A nanosheet of monoclinic S$_{2}$Sb$_{6}$Se$_{2}$Te$_{5}$ in #12 (1 layer thick) was studied in rVV10, where its IP equals 5.28 eV. Within SCAN+rVV10, the (11-20) surface of RuTlF6 in R-3m (15.5 Å film) is found to have an IP of 8.50 eV.